First-principles data

| crystal | symmetry | functional | remark | SnSe–CaSe mixing energy (Fm-3m endmembers as reference) [meV per atom] |
|---|---|---|---|---|
| Ca3SnSe4 | Pm-3m | DFT-r2SCAN | doubtful: the cell and its end members may not have kept one structure | 11.91 |